HSE06 ΔSCF on r²SCAN+rVV10 geometries run on (101)-oriented α-cristobalite SiO2 with a single-silanol surface concentration of 4.9 × 10¹⁴ cm⁻², C atom (in C6H18SbSi2Sn; bonded to 3 H and Si; one of 6 alike) of the adsorbed product of the step O-SnCl* + Sb(SiMe3)3 → O-Sn(Sb(SiMe3)2)* + SiMe3Cl (earlier: SnCl2 binds at O-H and loses Cl as HCl), coverage 0.61 per nm² (remark: not checked against measurements; the product may have lower forms; less sure, as electrons probably drifted into a level that the hole pulls down) finished: core-level C 1s binding-energy shift (relative to C bonded to 3 H and Si in gaseous Sb(SiMe3)3) = -0.17 eV
HSE06 ΔSCF on r²SCAN+rVV10 geometries run on amorphous HfO2 bearing 6.7 OH groups per square nanometer, C atom (in C9H21O3Ti; bonded to 3 H and C; one of 6 alike) of the adsorbed product of the step O-H* + Ti(OiPr)4 → O-Ti(OiPr)3* + iPrOH, coverage 0.84 per nm² (remark: not checked against measurements; one small patch, and a learned potential made the glass; the product may have lower forms) finished: core-level C 1s binding-energy shift (relative to C bonded to 3 H and C in gaseous Ti(OiPr)4) = -0.71 eV